Computed values

[TM] AuAgCs6S2 (P-6m2): CBM effective mass = 0.57 m_0
[DFT (r2SCAN)] VCuF6 (R-3): heat of formation = -2.62 eV/atom